Calculated properties

crystal & space group & method & remark & formation enthalpy [eV/atom] & expt. \\
\hline
Zr4GeSi & I422 & SG4 & - & -0.87 & - \\
In4N3Sb & Pmm2 & PBEsol & - & 0.17 & - \\
Pd2InF8 & C2/m & vdW-DF-cx & doubtful: it includes the strain energy of another functional's geometry & -1.69 & - \\
Sr2BiSb2 & Immm & TM & doubtful: it includes the strain energy of another functional's geometry & -0.84 & - \\
BiSbIn2O6 & R3 & LDA & doubtful: it includes the strain energy of another functional's geometry & -1.70 & - \\
Na2S3 & Fdd2 & HSE06 & - & -0.74 & Na2S3 (phase not stated): formation enthalpy = -103.4 kcal/mol (298 K) \\
Al2B & P63/mmc & rev-vdW-DF2 & - & 0.15 & - \\
ScZn2BiO6 & R3 & r2SCAN & - & -1.92 & - \\
HfSn2 & Cmcm & MACE-MPA-0 (machine-learned potential) & - & -0.25 & - \\
RbSbTe2 & R3m & PET-MAD-S 1.6 (machine-learned potential) & - & -0.62 & - \\
Cu2VTe2S2 & Cmm2 & SCAN+rVV10 & - & -0.41 & - \\
MgPd2Cu & Fm-3m & PET-OMat-S (machine-learned potential) & - & -0.48 & - \\
Sn4GeSe5 & I4 & PBEsol & - & -0.40 & - \\
ScClIBr & C2 & rev-vdW-DF2 & - & -2.01 & - \\
PtInSi & F-43m & SG4 & - & -0.36 & - \\
Ga3B2Sb5 & Imm2 & r2SCAN & - & 0.09 & - \\
BaAg2MoS4 & I222 & PBEsol & not the ground state & -0.69 & - \\
RhPtAl2 & Cmmm & r2SCAN & - & -1.07 & - \\
Ir2CuTa & Fm-3m & PET-OMat-S (machine-learned potential) & - & -0.39 & - \\
SrO4Br2 & Ccce & BLYP+D3(BJ) & - & -1.05 & - \\
Fr4BiAsSb4 & Fmm2 & PET-MAD-S 1.6 (machine-learned potential) & - & -0.43 & - \\
La2PdSi3 & Pmm2 & HSE06 & - & -0.99 & - \\
SnGe7 & P3m1 & PBEsol & - & 0.04 & - \\
LiCuGa2O4 & P-6m2 & mBEEF & - & -1.77 & - \\